First-principles data

When cubic potassium hexachloropalladate (Fm-3m) is calculated with a calculation of effective masses (r2SCAN on HSE06's structure, without spin-orbit coupling), the larger of the electron and hole density-of-states effective masses (r2SCAN) is 8.21 m0. When tetragonal Cs2HgPdCl6 (I4/mmm) is calculated with a calculation of effective masses (r2SCAN on HSE06's structure, without spin-orbit coupling), the larger of the electron and hole density-of-states effective masses (r2SCAN) is 4.01 m0. When PdSBr2 (P-1) is calculated with a calculation of effective masses (r2SCAN on HSE06+D3's structure, without spin-orbit coupling), the larger of the electron and hole density-of-states effective masses (r2SCAN) is 3.63 m0. When Cs2AgPdCl5 (P4/mmm) is calculated with a calculation of effective masses (r2SCAN on HSE06's structure, without spin-orbit coupling), the larger of the electron and hole density-of-states effective masses (r2SCAN) is 3.32 m0.